DFT results

GGA-PBEsol run on MoCoNi3 [Cm] finished: avg. distance from Ni to its 14 NNs = 2.654 angstrom